First-principles data

In3Al2Sb5 (space group I-4m2), neutral Sb-site vacancy (next to 2 Al and 2 In), 30-atom supercell by r2SCAN -> mean outward shift of the defect site's first shell of neighbours -0.246 Å, largest shift of a host atom 1.423 Å
CaMg3O4 (space group Pmmm), neutral O vacancy (site 2 of 3), 32-atom cell by HSE06 -> mean outward shift of the defect site's first shell of neighbours 0.037 Å, largest shift of a host atom 0.043 Å
MgIr2In (space group P4/mmm), neutral Ir antisite on the Mg site, 32-atom supercell by r2SCAN -> mean outward shift of the defect site's first shell of neighbours -0.052 Å, largest shift of a host atom 0.052 Å
Ba8Pd3Cu (space group R-3m), neutral Pd-site vacancy, 24-atom supercell by r2SCAN -> mean outward shift of the defect site's first shell of neighbours 0.104 Å, largest shift of a host atom 0.114 Å
Hf4CuGaC2 (space group P-6m2), neutral Ga-on-Hf antisite (site 2 of 2), 32-atom cell by r2SCAN -> mean outward shift of the defect site's first shell of neighbours 0.036 Å, largest shift of a host atom 0.389 Å
La2NiGeO6 (space group C2/m), neutral Ni-on-La antisite, 30-atom cell by r2SCAN (remark: not the ground state) -> mean outward shift of the defect site's first shell of neighbours -0.177 Å, largest shift of a host atom 0.257 Å
BaBiSe3 (space group P-1), neutral Se antisite on the Bi site, 30-atom supercell by r2SCAN -> mean outward shift of the defect site's first shell of neighbours -0.079 Å, largest shift of a host atom 0.387 Å
CdCoC2O6 (space group R-3), neutral O-site vacancy, 40-atom supercell by HSE06 -> mean outward shift of the defect site's first shell of neighbours -0.108 Å, largest shift of a host atom 0.532 Å